DFT results

Q: What does scalar-relativistic r2SCAN give for an isolated system of one neutral bromine atom and one neutral rubidium atom (lowest-energy spin-unrestricted solution found)?
A: The expectation value of S² at a separation of 1.3 Å is 0.00, the expectation value of S² at a separation of 1.4 Å is 0.00, the expectation value of S² at a separation of 1.5 Å is 2.00, the expectation value of S² at a separation of 1.6 Å is 2.00, the expectation value of S² at a separation of 1.8 Å is 0.00 and the expectation value of S² at a separation of 2 Å is 0.00.

Task: estimate the scalar-relativistic r2SCAN result for an isolated pair of neutral O and Fe atoms (lowest electronic state found, spin-unrestricted).
Answer: expectation value of S² at a separation of 0.125 Å 2.05, expectation value of S² at a separation of 0.15 Å 2.13, expectation value of S² at a separation of 0.2 Å 2.10, expectation value of S² at a separation of 0.25 Å 2.08, expectation value of S² at a separation of 0.3 Å 2.09 and expectation value of S² at a separation of 0.35 Å 2.10

Q: What does scalar-relativistic r2SCAN give for an isolated system of one neutral nitrogen atom and one neutral arsenic atom (lowest-energy spin-unrestricted solution found)?
A: The expectation value of S² at a separation of 1.5 Å is 0.00.

Q: What does scalar-relativistic r2SCAN give for an isolated pair of neutral He and Na atoms (lowest electronic state found, spin-unrestricted)?
A: The expectation value of S² at a separation of 0.6 Å is 0.75, the expectation value of S² at a separation of 0.7 Å is 0.75, the expectation value of S² at a separation of 0.8 Å is 0.75, the expectation value of S² at a separation of 0.9 Å is 0.75, the expectation value of S² at a separation of 1 Å is 0.75 and the expectation value of S² at a separation of 1.1 Å is 0.75.

Task: estimate the scalar-relativistic r2SCAN result for an isolated system of one neutral phosphorus atom and one neutral platinum atom (lowest-energy spin-unrestricted solution found).
Answer: expectation value of S² at a separation of 1.2 Å 0.76, expectation value of S² at a separation of 1.3 Å 0.76, expectation value of S² at a separation of 1.4 Å 0.76, expectation value of S² at a separation of 1.5 Å 0.76, expectation value of S² at a separation of 1.6 Å 0.76 and expectation value of S² at a separation of 1.8 Å 0.76

Q: What does scalar-relativistic r2SCAN give for an isolated system of one neutral zinc atom and one neutral tin atom (lowest-energy spin-unrestricted solution found)?
A: The expectation value of S² at a separation of 0.7 Å is 0.00, the expectation value of S² at a separation of 0.8 Å is 0.00, the expectation value of S² at a separation of 0.9 Å is 0.00, the expectation value of S² at a separation of 1 Å is 2.01, the expectation value of S² at a separation of 1.1 Å is 2.01 and the expectation value of S² at a separation of 1.2 Å is 2.01.

Q: What does scalar-relativistic r2SCAN give for an isolated system of one neutral argon atom and one neutral lutetium atom (lowest-energy spin-unrestricted solution found)?
A: The expectation value of S² at a separation of 3.5 Å is 0.89.

Q: What does scalar-relativistic r2SCAN give for an isolated pair of neutral H and Co atoms (lowest electronic state found, spin-unrestricted)?
A: The expectation value of S² at a separation of 0.25 Å is 2.00, the expectation value of S² at a separation of 0.3 Å is 2.00, the expectation value of S² at a separation of 0.35 Å is 2.00, the expectation value of S² at a separation of 0.4 Å is 2.01, the expectation value of S² at a separation of 0.45 Å is 2.01 and the expectation value of S² at a separation of 0.5 Å is 2.01.